First-principles data

trigonal dititanium carbide in R-3m by vdW-DF3-opt2 => net magnetization 0.00 μ_B/atom
monoclinic MgO15V6 in Cm by r2SCAN meta-GGA (remark: the magnetic order is undecided) => net magnetization 0.09 μ_B/atom
BaPbFeMoO6 in R3m by r2SCAN meta-GGA => net magnetization 0.40 μ_B/atom
cubic Hf6PbPt in Pm-3 by r2SCAN meta-GGA => net magnetization 0.00 μ_B/atom